Computed values

HSE run on an adatom of Ni on free-standing monolayer GeSe (puckered) (remark: the same atoms are lower as another defect; such sites, shapes and spins missed their lab check) finished: dNN(Ni–Se), q = -1 = 2.32 Å, Bader charge on Ni (q = -1) = 0.07 e, net spin polarization N_↑ − N_↓ in the -2 charge state = 0.0 μB, dNN(Ni–Se), q = -2 = 2.26 Å, Bader charge on Ni (q = -2) = -0.31 e